crystal  space group  method  result
Bi8Te3  R-3m  r²SCAN+rVV10  average Bader volume of Bi 33.7 Å³; average Bader volume of Te 38.6 Å³
Cu$_{2}$AlF$_{6}$  Pnnm, orthorhombic  r²SCAN+U  average Bader volume of Cu 10.9 Å³; average Bader volume of Al 3.0 Å³; average Bader volume of F 13.8 Å³